Compound  Space group  Case  Functional  Remark  Result  observed
rock salt calcium selenide  Fm3̄m, #225  (001) slab, 11.9 Å film  PBE  -  calculated energy gap 2.23 eV  bulk CaSe (NaCl structure, Fm-3m): band gap = 3.85 eV (2 K, indirect, X-Gamma)
GaBO₂S  Ima2, #46  (010) slab, 18.0 Å film  PBEsol  -  electron affinity (EA) 5.03 eV  -
PtSb  -  (101̄0) slab, about 11 Å thick, with Pb for the outermost Sb  revPBE  -  workfunction 3.50 eV  -
HfVO₄  -  (010) slab, about 13 Å thick ({110} on the underlying tetragonal axes)  PBEsol  -  net spin moment 0.17 μ_B/atom  -
CaAu5  F-43m  neutral O interstitial, 24-atom cell  PBE+D4  -  mean density of states in a window of roughly ±0.4 eV centred on E_F 0.269 states/eV per atom  -
gallium(III) phosphide  R3̄m, #166  neutral Ga-on-P antisite defect, 28-atom cell, Ga-rich  PET-OMat-S (machine-learned potential)  -  formation energy E_f 0.96 eV  -
ScAgP₂S₆  P3̄1c, #163  2D slab, 2 layers  PET-OMAD-S+D3(BJ) (machine-learned potential)  -  cleavage energy 0.53 J/m²  -
half-Heusler MgPtSb  -  (110) slab, 4.5 Å film  PBE  -  workfunction 4.19 eV  -
PtHgSn  F4̄3m, #216  (110) slab, 11.3 Å film  PBEsol  -  workfunction 4.62 eV  -
SnSi₂GeO₈  C2, #5  -  r²SCAN  doubtful: it includes the strain energy of another functional's geometry  enthalpy of formation -2.32 eV atom⁻¹  -
Pr2O3  P-3m1  (0001) surface, 5.9 Å film  HSE06  -  maximum local spin moment 1.899 μB  -
WTi₃C₄  R3̄m, #166  (112̄0) slab, 6.1 Å film  PBEsol  -  calculated energy gap 0.00 eV  -
Mg₂Sn₃O₈  C2/m, #12  (100) slab, 9.9 Å film  PBEsol  -  average nearest-neighbour interatomic distance 2.001 Å; film thickness (nucleus to nucleus) 7.678 Å; min. internuclear distance 1.889 Å  -
GaAl  R3̄m, #166  (101̄0) slab, 10.0 Å film  RPBE  doubtful  mean density of states in a window of roughly ±0.2 eV centred on E_F 0.388 states/eV per atom  -
Al₆Sb₄AsP  C222, #21  -  MACE-MPA-0+D3(BJ) (machine-learned potential)  -  enthalpy of formation -0.18 eV atom⁻¹  -
Y2Sc2InN5  I4/mmm  (110) surface, 9.5 Å film  LDA  -  electron affinity (EA) 3.44 eV  -
behierite (BTaO₄)  -  Ta-site Mo, 1 in 6  WC  -  calculated largest eigenvalue gap in the neighborhood of the Fermi level 1.637 eV; calculated highest occupied to lowest unoccupied eigenvalue gap 0.712 eV  -
zinc blende gallium(III) nitride  -  -  PBE  -  calculated lowest direct bandgap 1.838 eV  band gap = 3.23 eV (zincblende, 298 K)
Cd₄As₂S  P3m1, #156  (112̄0) slab, 8.9 Å film  r²SCAN  doubtful: it includes the strain energy of another functional's geometry  E_surf 0.25 J/m²  -
IrNi₃GeSi₃  Pm, #6  Si-site Sb (next to 2 Ge, 1 Ir and 5 Ni), 8.33% Sb  PBEsol  -  cell parameter a 5.284 Å; b 3.410 Å; lattice parameter c 5.818 Å; ⟨d_NN⟩ (dopant site, 8-fold coordination) 2.612 Å; volumetric strain based on volume per atom 2.421 %  -
Pd7PtGe4Si4  Pm  -  PBE  -  calculated energy gap 0.00 eV  -
MnZnSe2  P3m1  (11-20) surface, 4.0 Å film  PBEsol  -  electron affinity (EA) 4.29 eV  -
IrPtRh2Ni2Al6  I4mm  -  PBE  -  atomic volume 13.3 Å3/atom  -
Ti₂NbN₃  I4/mmm, #139  (001) slab, 19.2 Å film  PET-OMAD-S (machine-learned potential)  -  E_surf 1.32 J/m²  -